Computed values

W4Pd (Fmmm) by r2SCAN -> volume per atom 15.7 Å³ per atom